- breithauptite (NiSb): r2SCAN (remark: without LO-TO splitting) highest zone-center phonon frequency 259 cm-1
- delafossite CuRhO2 [R-3m]: vdW-DF-cx hole mass (harmonic mean over directions) 2.156 m_e
- Au2 Bi1 Sn1 [P-6m2, No. 187]: AM05 volume 24.0 Å³/atom
- Al1 Ga1 Sb2 [P-4m2, No. 115]: PBEsol elastic Debye temperature 267.3 K